Calculated properties

ZrHfO₄ (space group Pc), vacancy on the hafnium sublattice, total magnetic moment 0 μB for q = 0 and 1 μB for q = -1
functional: HISS
remark: the same atoms are lower as another defect; this method missed its lab check
(0/-) charge transition level above the VBM: 2.09 eV
(0/-) charge transition level below the CBM: 4.41 eV